First-principles data

With DFT (r2SCAN), we obtain for MnCl2 [P-31m] a calculated band gap of 2.81 eV.
Calculations on GaCo3Mn4C [P4/nmm, No. 129] with DFT (r2SCAN) yield a volume of 11.8 Å³/atom.